DFT results

Calculations on Cl in an interstitial position (Cl_i) in diamond (C) with DD-RSH-CAM (remark: a lower state may be missing; this method missed its lab check) yield a most positive stable charge state of 1 e and a lowest thermodynamically stable charge state of -1 e. With LAK with a full core hole on r2SCAN geometries, we obtain for an O atom (neighbours Ga at 1.94 Å (which has 4 O), Zn at 2.06 Å (5 O), In at 2.07 Å (6 O), In at 2.23 Å (5 O)) in amorphous InGaZnO_x (In/Ga/Zn molar ratio 2/1/1) (defect-free, quenched sample 4, 1 eV broadening, energy scale calibrated to ZnO's measured peak) (remark: not checked against measurements; a learned potential made the glass) an O K-edge absorption cross section at the 1st of 3 peaks of 0.76 Mb, an oxygen K-edge photoabsorption cross section at peak 2 of 3 of 0.78 Mb and a photoabsorption cross-section σ at the 3rd of 3 O K-edge peaks of 0.88 Mb. Calculations on an ordered monolayer of the aminosilane C10H17NSi (O-H* + R-SiMe2(NMe2) → O-SiMe2R* + HNMe2, R = phenyl) on α-quartz SiO2(0001) with 9.7 geminal silanols per nm² (2.44 molecules per nm², 2 per cell) with rev-vdW-DF2 (remark: this kind of calculation missed its lab check; such changes were mostly too negative) yield a ΔWF upon coating (vacuum-level offset, band bending not included) of -1.00 eV. With optB88-vdW//rev-vdW-DF2, we obtain for the reaction AlH3Cl* + Cu* → AlH2Cl* + CuH* on Cu(111) (remark: this method puts whole depositions too far uphill) a reaction energy with each species adsorbed separately of 0.22 eV. Calculations on the gas-phase reaction Ru(C2Me2)(CO)4 → Ru(C2Me2)(CO)3 + CO (C2Me2: 2-butyne) with PBE0-D3(BJ) yield a r(Ru-C), leaving ligand, reactant geometry of 1.937 Å, a Σ(Wiberg-Mayer bond orders) to the leaving ligand of 0.79, a relaxed force constant of the bond that breaks of 229 N/m, a net Bader charge on the leaving group in the reactant of -0.12 e and an electronic dissociation energy with fragments kept at their geometries in the reactant of 183 kJ/mol. Calculations on interstitial He (He_i) diffusion in diamond-cubic Ge (path: the lowest for long-range travel, charge 0) with DFT (PBEsol) (remark: the same calculation in r2SCAN missed its lab check) yield a lowest eigenvalue of the saddle-point elastic dipole tensor relative to the orientation-averaged ground state (positive for lattice expansion) of -1.9 eV, a middle principal value of the elastic dipole difference between the transition state and the orientational average of the ground state, positive for expansion of 2.6 eV and a highest principal value of the activation elastic dipole tensor (saddle point minus orientation-averaged ground state, positive for expansion) of 2.6 eV. With r2SCAN+rVV10, we obtain for originally adsorbate-free amorphous InGaZnO4 following oxygen-to-bromine exchange (1.7 O removed per nm², 2 Br added per O removed) (1.16 nm² cell) (remark: from a provisional projection; one patch of a glass that a learned potential made) an ICOHP(Br-Ga), mean for added Br bonded to 1 Ga of -7.05 eV and an average Br–Ga ICOBI of added Br atoms coordinated to 1 Ga of 0.99. With hybrid DFT (HSE06), we obtain for an O substitutional on P (OP) in c-BP (neutral, 1 unpaired electron) (remark: from a small supercell, whose images affect the defect strongly) a smallest eigenvalue of the on-site force-constant matrix of O of 9.5 eV/Å², an on-site force constant of O along the intermediate principal axis of 16.5 eV/Å² and a largest eigenvalue of the on-site force-constant matrix of O of 16.5 eV/Å². Calculations on the gas-phase reaction AlH2(OEt) → AlH3 + MeCHO with transition-state theory on ωB97M(2)//PBE0-D3(BJ) (remark: not checked against measurements; the saddle lies below the separated products) yield a log10 of the high-pressure-limit rate constant in s⁻¹ at 200 °C of -4.5, a log10 of the high-pressure-limit rate constant in s⁻¹ at 300 °C of -0.9 and a log10 of the high-pressure-limit rate constant in s⁻¹ at 400 °C of 1.2. Calculations on the isolated neutral Cl–Nb diatomic system (lowest electronic state found, spin-unrestricted) with scalar-relativistic ωB97M-V (remark: unlike r2SCAN's) yield a net unpaired electron count at an internuclear distance of 0.35 Å of 2, a net unpaired electron count at an internuclear distance of 1.3 Å of 2, a net unpaired electron count at an internuclear distance of 1.4 Å of 2, a net unpaired electron count at an internuclear distance of 1.5 Å of 2, a net unpaired electron count at an internuclear distance of 1.6 Å of 2 and a net unpaired electron count at an internuclear distance of 1.8 Å of 2. Calculations on Cl bound to the Ni vacancy in AlNi (space group Pm-3m, cubic) (Cl next to 8 Al and 6 Ni) with PBEsol on rescaled r2SCAN geometries (remark: not checked against measurements; the small cell strains the interstitial, raising its energy) yield a vacancy trapping energy of interstitial chlorine neglecting zero-point energy (positive when trapping is favorable) of 3.09 eV and a vacancy trap binding energy for the chlorine interstitial (attraction positive, r2SCAN ZPVE included) of 3.13 eV. With optB88-vdW//rev-vdW-DF2, we obtain for NH3 on the Si-terminated PtSi(011) surface (axes b < a < c) (remark: the same calculation in rev-vdW-DF2 missed its lab check) an adsorption energy (negative values indicate binding) of -1.15 eV. With ωB97X-D3(BJ), we obtain for gaseous MoPhF5⁺ (doublet, rearranged, cation of: pentafluoro(phenyl)molybdenum) a Hirshfeld charge on Mo of 1.18 e, a minimum Hirshfeld charge on a single F atom of -0.13 e, a most positive Hirshfeld charge on a single F atom of -0.03 e, a Hirshfeld atomic spin population of molybdenum of 0.78, a min. Hirshfeld spin on one F atom of 0.00 and a highest Hirshfeld atomic spin density on any F atom of 0.07. With PBE0-D3(BJ)//ωB97X-D3(BJ), we obtain for the reaction SiH2F(g) + e⁻ → SiH2(g) + F⁻(g) (remark: not checked against measurements) an Eth (thermochemical, 0 K) of 2.20 eV. With harmonic transition-state theory on RPBE//rev-vdW-DF2, we obtain for the reaction CH2CHCH* + O* → CH2CHC* + OH* on the Ir(111) surface a common logarithm of the rate constant of the forward reaction in s⁻¹ per site, at 200 °C and unit coverages of 0.3, a common logarithm of the rate constant of the forward reaction in s⁻¹ per site, at 300 °C and unit coverages of 2.6, a common logarithm of the rate constant of the forward reaction in s⁻¹ per site, at 400 °C and unit coverages of 4.2 and a common logarithm of the rate constant of the back reaction in s⁻¹ per site, at 300 °C and unit coverages of 2.8. Calculations on an O atom (bonded to 4 In; 3.80 Å from the defect) (the higher in shift of 2 such) at interstitial H (charge -1; as a hydroxyl; nearest metals In at 2.9 Å, In at 2.9 Å, In at 2.9 Å, In at 3.0 Å and In at 3.0 Å) in amorphous form of In2O3 with DFT (r2SCAN) (remark: not checked against measurements; a learned potential made the glass; it may ionize in a larger cell; metals trap two of the electrons, and in HSE06 such forms are almost never as stable as charge +1; includes a lasting rearrangement of the glass; without the cell's charged background, about 0.2 eV higher per unit of positive charge; with the core hole its sign may differ) yield an initial-state oxygen 1s core-electron binding energy minus its mean value in the film without defects of 0.57 eV and a defect-induced initial-state shift in the O 1s binding energy of the same atom of 0.20 eV. Calculations on a Cu self-interstitial (Cu_i) in Al3Cu2 (space group P-3m1, trigonal) with DFT (r2SCAN) (remark: not checked against measurements; a lower path may exist) yield an activation volume of migration along the c axis of 2.6 Å^3, a Vineyard attempt frequency along c of 78 THz and an unstable-mode frequency (magnitude) at the saddle point for diffusion along [001] of 1.9 THz. With r2SCAN+rVV10, we obtain for benzene adsorbed on TiN(111), with a full layer of NH in the places of the next N (coverage 1.08 per nm², intact) (remark: an idealized termination) a sum of the net atomic Bader charges over the adsorbate of 0.01 e and a Φ(with adsorbate) − Φ(without adsorbate) of -0.01 eV. Calculations on dissociative electron attachment to gas-phase BH(OH)2 yielding B(OH)2⁻ + H with B2GP-PLYP-D3(BJ)//ωB97X-D3(BJ) (remark: not checked against measurements) yield an Eth (thermochemical, 0 K) of 4.05 eV. With rev-vdW-DF2, we obtain for H adatom layer on the (111) face of nickel (0.85 nm² cell) a surface work function at 16.5 adsorbates/nm² of 5.32 eV, a Bader net charge per adsorbed species (mean) at 16.5/nm² of -0.21 e, a surface work function at 18.9 adsorbates/nm² of 5.27 eV, a Bader net charge per adsorbed species (mean) at 18.9/nm² of -0.20 e, a surface work function at 23.6 adsorbates/nm² of 5.27 eV and a Bader net charge per adsorbed species (mean) at 23.6/nm² of -0.20 e. Calculations on SiBr2 adsorbed on Si-terminated ZrSi2(021) (axes c < a < b) with rev-vdW-DF2 (remark: some starts fell apart, so it may be short-lived) yield a shortest bond between an Si atom of the adsorbate and an Si atom of the surface of 2.40 Å, a d_min(Si–Zr), adsorbate Si to surface Zr of 3.28 Å and a longest intra-adsorbate Br-Si bond length of 2.30 Å. Calculations on the gas-phase dissociation As(tBu) → As + tBu with r2SCAN-D4//ωB97X-D3(BJ) (remark: not checked against measurements) yield a bond dissociation energy D_0 of 1.95 eV. Calculations on the wet-etch step in which aqueous H3PO4 breaks the Si-H bond of Si(OSiH3)3-H (cluster model for native oxide on silicon) (3 further explicit waters, etchant at 1 mol/L, associative path) with r2SCAN-D4/SMD//B3LYP-D4 (remark: this method missed its lab check; in ωB97M-V/SMD it lies below a neighboring minimum, so is no barrier from that side) yield a relative Gibbs energy of TS1 (Si-O bond forming and H transfer, 25 °C, separated reactants taken as zero) of 55.7 kJ/mol. Calculations on the gas-phase reaction ZrCl2(OH)2 → ZrCl(OH)2 + Cl with ωB97M(2)//PBE0-D3(BJ) (remark: not checked against measurements) yield a bond dissociation energy at 298 K (as an enthalpy) of 486.9 kJ/mol. Calculations on an O atom (bonded to 3 In; 2.15 Å from the defect) at an O vacancy (charge +2; the missing O was bonded to 1 In and 2 Zn; nearest metals Zn at 2.2 Å, In at 2.6 Å, Zn at 2.9 Å, Zn at 3.2 Å and In at 3.2 Å) in amorphous InGaZnO_x (In/Ga/Zn molar ratio 3/1/2) with HSE06 on r2SCAN geometries (remark: such values missed their lab check; a learned potential made the glass) yield a C_Q(¹⁷O) of 4.84 MHz. With r2SCAN+rVV10 on rescaled PBEsol geometries, we obtain for the (153) facet of CoSi2 (fluorite structure, unreconstructed, terrace ending in a whole Si-Co-Si layer, vicinal to (111), lowest-energy edge termination in PBEsol at midway chemical potentials, whose least coordinated atom is Si with 5 neighbours, with 1 more Si atom per period than the crystal and its terraces would have) (remark: not checked against measurements) a work function of 5.00 eV. With DFT (LDA), we obtain for a rutile (001) TiO2/SiO2 SL (5 and 1 cation planes in turn, stress-free, space group C2/m, the ideal rutile cell's axes a ≤ b) (remark: the same calculation in r2SCAN+rVV10 missed its lab check; undoped rutile TiO2 comes out much too soft) a wavenumber of the soft transverse optical phonon polarised along a of 99 cm⁻¹, a soft phonon frequency for polarization along b of 99 cm⁻¹, a soft-mode wavenumber along c of 129 cm⁻¹, a ratio of the soft-mode dielectric strength to the ionic permittivity along a of 0.13, a soft-mode fraction of the ionic dielectric tensor component ε_ion,bb of 0.13 and a fraction of the c-axis ionic permittivity due to the soft mode of 0.52. Calculations on the reaction CH3OH* + F* → CH3O* + HF* on the Mo(111) surface with rev-vdW-DF2 (remark: this method missed its lab check; a lower minimum lies just before the saddle) yield a ΔE‡ from the separately adsorbed reactants of 0.40 eV. With r2SCAN-D4//ωB97X-D3(BJ), we obtain for the gas-phase dissociation GeMeBr2 → GeBr2 + CH3 (remark: not checked against measurements) a bond dissociation energy D_0 of 1.28 eV. With rev-vdW-DF2, we obtain for the Si-terminated C49-TiSi2(021) slab (cell edges a < c < b) with adsorbed CHCHCCHCHC (remark: the surface itself rearranges) a Bader net charge Q_ads of -3.47 e, a work-function difference between the surface with and without the adsorbate, one adsorbate per 1.36 nm² of -0.53 eV and a highest-frequency harmonic mode of the adsorbate of 3086 cm⁻¹. With hybrid DFT (HSE06), we obtain for a Ge dangling bond with two Ge back bonds and one O back bond near the Ge(001)/SiO2 interface after H addition (0.6 Å into the Ge from interface 1) (remark: one site in one model) a total spin moment in charge state 0 of 0.00 μB. Calculations on a Si atom (bonded to H and 3 Cl) of intact adsorbed SiHCl3 on bare Ru(0001) (coverage 0.99 per nm²) with r2SCAN ΔSCF on r2SCAN+rVV10 geometries (remark: not checked against measurements; at best metastable, as a reacted form is lower) yield a Si 2p3/2 binding energy plus the adsorbate-free surface's work function, minus the 2p3/2 binding energy of Si bonded to H and 3 Cl in gas-phase SiHCl3 of -1.43 eV, an initial-state part of the Si 2p3/2 shift (relative to Si bonded to H and 3 Cl in gaseous SiHCl3, after adding the adsorbate-free surface's work function) of 1.56 eV and a final-state (screening) part of the Si 2p3/2 shift (relative to Si bonded to H and 3 Cl in gaseous SiHCl3, after adding the adsorbate-free surface's work function) of -2.99 eV.